Simulation summary

## the reaction AlH(CH3)2* → AlH(CH3)* + CH3* on Al-terminated Al3Ti(110) precovered with 10.0 Cl per nm², 1.4 nm² cell
r2SCAN+rVV10//rev-vdW-DF2 results
remark: the same calculation in rev-vdW-DF2 missed its lab check on clean surfaces' barriers; the layer has a lower arrangement that the search missed; the surface itself rearranges; may include a further rebuilding of the surface; only an estimate, as no saddle converged; it binds differently on the clean surface; the clean surface's value is doubtful; the top lies below the separated reactants or products
energy of the transition state less that on the clean surface, both relative to the gas: 1.35 eV